Calculated properties

RPBE ΔSCF on r²SCAN+rVV10 geometries gives a B atom (in BCl; bonded to Cl, and to 4 W of the surface) of reacted BCl3 (split into BCl (on W) and 2 × Cl (on W)) on bare W(110) surface (coverage = 0.88/nm2) (remark: its lab check passed, but had no case like this; other products may be lower) a core-level B 1s binding energy (from the Fermi level, calibrated to one measured line) of 188.67 eV.